interstitial H in amorphous In-Ga-Zn oxide (In:Ga:Zn = 2:2:1), mean over sites / HISS + transition-state theory with r2SCAN prefactors (remark: a learned potential made the glass; not checked against measurements) / log10 of the lowest-barrier hop's rate per second (charge +1, the proton moves to another O, at 100 °C): 4.3 / log10 of the lowest-barrier hop's rate per second (charge +1, the proton moves to another O, at 250 °C): 6.6 / log10 of the lowest-barrier hop's rate per second (charge +1, the proton moves to another O, at 400 °C): 8.1
vacant O site in low-density amorphous InGaZnO₄ (mass density 4.75 g/cm³), averaged over sites / r2SCAN + transition-state theory (remark: a learned potential made the glass; not checked against measurements) / log10 of the lowest-barrier hop's rate per second (charge +2, the vacancy moves, at 100 °C): 3.8 / log10 of the lowest-barrier hop's rate per second (charge +2, the vacancy moves, at 250 °C): 6.5 / log10 of the lowest-barrier hop's rate per second (charge +2, the vacancy moves, at 400 °C): 7.9
molecular H₂ interstitial defect in amorphous InZnO (In/Zn = 1/2), mean over sites beside voids / r2SCAN + transition-state theory (remark: a learned potential made the glass; not checked against measurements) / log10 of the lowest-barrier hop's rate per second (charge 0, from H2 to one H on metal and a hydroxyl, at 100 °C): 7.5 / log10 of the lowest-barrier hop's rate per second (charge 0, from H2 to one H on metal and a hydroxyl, at 250 °C): 8.8 / log10 of the lowest-barrier hop's rate per second (charge 0, from H2 to one H on metal and a hydroxyl, at 400 °C): 9.5
interstitial H₂ in a-InGaZnO with In:Ga:Zn = 2:1:3, mean over sites beside voids / HSE06 (relaxed in HSE06) + transition-state theory with r2SCAN prefactors (remark: a learned potential made the glass; not checked against measurements) / log10 of the lowest-barrier hop's rate per second (charge 0, from H2 to one H on metal and a hydroxyl, at 100 °C): 6.3 / log10 of the lowest-barrier hop's rate per second (charge 0, from H2 to one H on metal and a hydroxyl, at 250 °C): 8.0 / log10 of the lowest-barrier hop's rate per second (charge 0, from H2 to one H on metal and a hydroxyl, at 400 °C): 8.9
an O vacancy holding two H in amorphous In2O3, mean over sites / HSE06 (relaxed in HSE06) + transition-state theory with r2SCAN prefactors (remark: a learned potential made the glass; not checked against measurements; in r2SCAN it would probably ionise first at some sites) / log10 of the lowest-barrier hop's rate per second (charge 0, H moves among the metals, at 100 °C): 3.6 / log10 of the lowest-barrier hop's rate per second (charge 0, H moves among the metals, at 250 °C): 6.2 / log10 of the lowest-barrier hop's rate per second (charge 0, H moves among the metals, at 400 °C): 7.7
doubly H-occupied O vacancy in amorphous indium gallium oxide (In/Ga = 1/5), averaged over sites / HSE06 (relaxed in HSE06) + transition-state theory with r2SCAN prefactors (remark: a learned potential made the glass; not checked against measurements) / log10 of the lowest-barrier hop's rate per second (charge 0, H moves among the metals, at 100 °C): -0.1 / log10 of the lowest-barrier hop's rate per second (charge 0, H moves among the metals, at 250 °C): 3.6 / log10 of the lowest-barrier hop's rate per second (charge 0, H moves among the metals, at 400 °C): 5.7
missing oxygen atom in amorphous In-Ga-Zn oxide with In, Ga and Zn in the atomic ratio 5:1:3, averaged over sites / HISS + transition-state theory with r2SCAN prefactors (remark: a learned potential made the glass; not checked against measurements) / log10 of the lowest-barrier hop's rate per second (charge +2, the vacancy moves, at 100 °C): 3.1 / log10 of the lowest-barrier hop's rate per second (charge +2, the vacancy moves, at 250 °C): 5.9 / log10 of the lowest-barrier hop's rate per second (charge +2, the vacancy moves, at 400 °C): 7.5
hydrogen interstitial defect in amorphous In-Ga-Zn oxide of metal composition In:Ga:Zn = 1:4:1, averaged over sites / HSE06 (relaxed in HSE06) + transition-state theory with r2SCAN prefactors (remark: a learned potential made the glass; not checked against measurements) / log10 of the lowest-barrier hop's rate per second (charge +1, the proton moves to another O, at 100 °C): 4.8 / log10 of the lowest-barrier hop's rate per second (charge +1, the proton moves to another O, at 250 °C): 7.1 / log10 of the lowest-barrier hop's rate per second (charge +1, the proton moves to another O, at 400 °C): 8.4
amorphous Ga₂O₃ containing an H_i defect, averaged over sites / HSE06 + transition-state theory with r2SCAN prefactors (remark: a learned potential made the glass; not checked against measurements) / log10 of the lowest-barrier hop's rate per second (charge -1, from H on metal to a hydroxyl, at 100 °C): -3.9 / log10 of the lowest-barrier hop's rate per second (charge -1, from H on metal to a hydroxyl, at 250 °C): 1.0 / log10 of the lowest-barrier hop's rate per second (charge -1, from H on metal to a hydroxyl, at 400 °C): 3.8
O vacancy occupied by a single H atom in amorphous In-Ga-Zn-O (In:Ga:Zn = 4:2:3), averaged over sites / HSE06 + transition-state theory with r2SCAN prefactors (remark: a learned potential made the glass; not checked against measurements; in r2SCAN it would probably ionise first at some sites) / log10 of the lowest-barrier hop's rate per second (charge +1, from H on metal to a hydroxyl, at 100 °C): -1.5 / log10 of the lowest-barrier hop's rate per second (charge +1, from H on metal to a hydroxyl, at 250 °C): 2.7 / log10 of the lowest-barrier hop's rate per second (charge +1, from H on metal to a hydroxyl, at 400 °C): 5.1
an O vacancy holding one H in amorphous In-Ga-Zn oxide (In:Ga:Zn = 5:1:6), mean over sites / r2SCAN + transition-state theory (remark: a learned potential made the glass; not checked against measurements; in r2SCAN it would probably ionise first at some sites) / log10 of the lowest-barrier hop's rate per second (charge +1, H moves among the metals, at 100 °C): -5.4 / log10 of the lowest-barrier hop's rate per second (charge +1, H moves among the metals, at 250 °C): -0.2 / log10 of the lowest-barrier hop's rate per second (charge +1, H moves among the metals, at 400 °C): 2.8
O vacancy occupied by a single H atom in amorphous In-Ga-Zn-O (In:Ga:Zn = 3:1:2), averaged over sites / r2SCAN + transition-state theory (remark: a learned potential made the glass; not checked against measurements; in r2SCAN it would probably ionise first at some sites) / log10 of the lowest-barrier hop's rate per second (charge +1, H moves among the metals, at 100 °C): -8.4 / log10 of the lowest-barrier hop's rate per second (charge +1, H moves among the metals, at 250 °C): -2.4 / log10 of the lowest-barrier hop's rate per second (charge +1, H moves among the metals, at 400 °C): 1.0
doubly H-occupied O vacancy in amorphous indium zinc oxide (In/Zn = 1/3), averaged over sites / HISS + transition-state theory with r2SCAN prefactors (remark: a learned potential made the glass; not checked against measurements; in r2SCAN it would probably ionise first at some sites; a larger cell would probably lower r2SCAN's barrier at most sites) / log10 of the lowest-barrier hop's rate per second (charge 0, from two H on metals to H2, at 100 °C): -5.1 / log10 of the lowest-barrier hop's rate per second (charge 0, from two H on metals to H2, at 250 °C): 0.1 / log10 of the lowest-barrier hop's rate per second (charge 0, from two H on metals to H2, at 400 °C): 3.1
O vacancy holding one H in amorphous Ga-Zn oxide (Ga:Zn = 5:1), averaged over sites / HSE06 + transition-state theory with r2SCAN prefactors (remark: a learned potential made the glass; not checked against measurements) / log10 of the lowest-barrier hop's rate per second (charge +1, H moves among the metals, at 100 °C): -6.9 / log10 of the lowest-barrier hop's rate per second (charge +1, H moves among the metals, at 250 °C): -1.2 / log10 of the lowest-barrier hop's rate per second (charge +1, H moves among the metals, at 400 °C): 2.0
hydrogen interstitial defect in amorphous In-Ga-Zn oxide of metal composition In:Ga:Zn = 10:1:1, averaged over sites / HISS + transition-state theory with r2SCAN prefactors (remark: a learned potential made the glass; not checked against measurements; in r2SCAN it would probably ionise first at some sites) / log10 of the lowest-barrier hop's rate per second (charge -1, H moves among the metals, at 100 °C): 0.9 / log10 of the lowest-barrier hop's rate per second (charge -1, H moves among the metals, at 250 °C): 4.4 / log10 of the lowest-barrier hop's rate per second (charge -1, H moves among the metals, at 400 °C): 6.4
hydrogen interstitial defect in amorphous In-Ga-Zn oxide of metal composition In:Ga:Zn = 1:1:2, averaged over sites / HISS + transition-state theory with r2SCAN prefactors (remark: a learned potential made the glass; not checked against measurements) / log10 of the lowest-barrier hop's rate per second (charge +1, the proton moves to another O, at 100 °C): 3.4 / log10 of the lowest-barrier hop's rate per second (charge +1, the proton moves to another O, at 250 °C): 6.2 / log10 of the lowest-barrier hop's rate per second (charge +1, the proton moves to another O, at 400 °C): 7.6
O vacancy occupied by a single H atom in amorphous In-Ga-Zn-O (In:Ga:Zn = 4:1:1), averaged over sites / r2SCAN + transition-state theory (remark: a learned potential made the glass; not checked against measurements; in r2SCAN it would probably ionise first at some sites) / log10 of the lowest-barrier hop's rate per second (charge +1, H moves among the metals, at 100 °C): -7.5 / log10 of the lowest-barrier hop's rate per second (charge +1, H moves among the metals, at 250 °C): -1.5 / log10 of the lowest-barrier hop's rate per second (charge +1, H moves among the metals, at 400 °C): 1.8
an interstitial H2 molecule in amorphous In-Ga-Zn oxide (In:Ga:Zn = 3:1:1), mean over sites beside voids / HSE06 + transition-state theory with r2SCAN prefactors (remark: a learned potential made the glass; not checked against measurements) / log10 of the lowest-barrier hop's rate per second (charge 0, H2 moves to another place, at 100 °C): -2.8 / log10 of the lowest-barrier hop's rate per second (charge 0, H2 moves to another place, at 250 °C): 1.5 / log10 of the lowest-barrier hop's rate per second (charge 0, H2 moves to another place, at 400 °C): 3.9
interstitial H₂ in a-InGaZnO with In:Ga:Zn = 2:3:1, mean over sites beside voids / HSE06 + transition-state theory with r2SCAN prefactors (remark: a learned potential made the glass; not checked against measurements) / log10 of the lowest-barrier hop's rate per second (charge 0, H2 moves to another place, at 100 °C): -1.2 / log10 of the lowest-barrier hop's rate per second (charge 0, H2 moves to another place, at 250 °C): 2.7 / log10 of the lowest-barrier hop's rate per second (charge 0, H2 moves to another place, at 400 °C): 4.9
two H trapped at one O vacancy in amorphous In–Ga–Zn–O with an In:Ga:Zn cation ratio of 1:2:1, averaged over sites / HSE06 (relaxed in HSE06) + transition-state theory with r2SCAN prefactors (remark: a learned potential made the glass; not checked against measurements; a larger cell would probably lower r2SCAN's barrier at some sites) / log10 of the lowest-barrier hop's rate per second (charge 0, from two H on metals to H2, at 100 °C): -3.4 / log10 of the lowest-barrier hop's rate per second (charge 0, from two H on metals to H2, at 250 °C): 1.3 / log10 of the lowest-barrier hop's rate per second (charge 0, from two H on metals to H2, at 400 °C): 3.9
an O vacancy holding two H in amorphous Ga-Zn oxide (Ga:Zn = 1:2), mean over sites / HISS + transition-state theory with r2SCAN prefactors (remark: a learned potential made the glass; not checked against measurements) / log10 of the lowest-barrier hop's rate per second (charge 0, from two H on metals to one H on metal and a hydroxyl, at 100 °C): -9.3 / log10 of the lowest-barrier hop's rate per second (charge 0, from two H on metals to one H on metal and a hydroxyl, at 250 °C): -2.9 / log10 of the lowest-barrier hop's rate per second (charge 0, from two H on metals to one H on metal and a hydroxyl, at 400 °C): 0.6
O vacancy holding one H in amorphous In-Zn oxide (In:Zn = 2:1), averaged over sites / HSE06 (relaxed in HSE06) + transition-state theory with r2SCAN prefactors (remark: a learned potential made the glass; not checked against measurements; in r2SCAN it would probably ionise first at some sites) / log10 of the lowest-barrier hop's rate per second (charge +1, H moves among the metals, at 100 °C): -2.8 / log10 of the lowest-barrier hop's rate per second (charge +1, H moves among the metals, at 250 °C): 1.9 / log10 of the lowest-barrier hop's rate per second (charge +1, H moves among the metals, at 400 °C): 4.4
an O vacancy in amorphous In-Ga-Zn oxide (In:Ga:Zn = 2:1:2), mean over sites / DD-PBE0 + transition-state theory with r2SCAN prefactors (remark: a learned potential made the glass; not checked against measurements) / log10 of the lowest-barrier hop's rate per second (charge +2, the vacancy moves, at 100 °C): 4.6 / log10 of the lowest-barrier hop's rate per second (charge +2, the vacancy moves, at 250 °C): 7.1 / log10 of the lowest-barrier hop's rate per second (charge +2, the vacancy moves, at 400 °C): 8.4
doubly H-occupied O vacancy in amorphous indium zinc oxide (In/Zn = 1/5), averaged over sites / HISS + transition-state theory with r2SCAN prefactors (remark: a learned potential made the glass; not checked against measurements; in r2SCAN it would probably ionise first at some sites; a larger cell would probably lower r2SCAN's barrier at most sites) / log10 of the lowest-barrier hop's rate per second (charge 0, from two H on metals to H2, at 100 °C): -8.0 / log10 of the lowest-barrier hop's rate per second (charge 0, from two H on metals to H2, at 250 °C): -1.8 / log10 of the lowest-barrier hop's rate per second (charge 0, from two H on metals to H2, at 400 °C): 1.7
oxygen vacancy (V_O) in amorphous indium zinc oxide with In:Zn = 1:1, averaged over sites / HISS + transition-state theory with r2SCAN prefactors (remark: a learned potential made the glass; not checked against measurements; only 8 of 28 sites gave a value; in r2SCAN it would probably ionise first at most sites; a larger cell would probably lower r2SCAN's barrier at most sites) / log10 of the lowest-barrier hop's rate per second (charge 0, the vacancy moves, at 100 °C): -15.3 / log10 of the lowest-barrier hop's rate per second (charge 0, the vacancy moves, at 250 °C): -7.1 / log10 of the lowest-barrier hop's rate per second (charge 0, the vacancy moves, at 400 °C): -2.5
molecular H₂ interstitial defect in amorphous InGaO (In/Ga = 2/1), mean over sites beside voids / HISS + transition-state theory with r2SCAN prefactors (remark: a learned potential made the glass; not checked against measurements) / log10 of the lowest-barrier hop's rate per second (charge 0, from H2 to one H on metal and a hydroxyl, at 100 °C): 2.3 / log10 of the lowest-barrier hop's rate per second (charge 0, from H2 to one H on metal and a hydroxyl, at 250 °C): 5.2 / log10 of the lowest-barrier hop's rate per second (charge 0, from H2 to one H on metal and a hydroxyl, at 400 °C): 6.8